Computed values

## amorphous SiO2 with 4.1 OH per nm², MoO2Cl2 adsorbed on a full inhibitor layer of pivalic acid (bound by tBuCOOH + OH* → C5H9O2* + H2O; 2.8 per nm²), 1.45 nm² cell
ωB97M-V//r2SCAN+rVV10 results
remark: not checked against measurements; one patch of a glass that a learned potential made; the slab has a lower form
non-dissociative adsorption energy (negative if bound): -0.71 eV

## a-InGaO (In:Ga = 1:5), Ga atom (with a share of the trapped electrons; neighbours O at 1.91, 1.94, 2.05 and 2.14 Å; nearest metal In at 2.64 Å; 1.76 Å from the defect) at an O vacancy (charge 0; the missing O was bonded to 1 In and 2 Ga; nearest metals In at 1.5 Å, Ga at 1.8 Å, Ga at 2.5 Å, Ga at 3.4 Å and Ga at 3.7 Å)
LAK on r2SCAN geometries results
remark: such values missed their lab check; a learned potential made the glass
NQCC C_Q for Ga-71: 23.6 MHz
asymmetry ηQ of the quadrupole coupling tensor: 0.50

## electron-impact ion-pair formation from gas-phase SbClBr2 giving SbBr2⁺ and Cl⁻
PBE0-D3(BJ)//ωB97X-D3(BJ) results
remark: not checked against measurements
0 K thermochemical threshold energy: 7.87 eV

## amorphous mixed oxide of indium, gallium and zinc in the atomic proportions 5:1:6, Zn atom (bonded to 5 O at 1.98 to 2.43 Å), quenched, defect-free, sample ID 4
HSE06 on r2SCAN geometries results
remark: such values missed their lab check; a learned potential made the glass
nuclear quadrupole coupling constant C_Q of ⁶⁷Zn: 24.5 MHz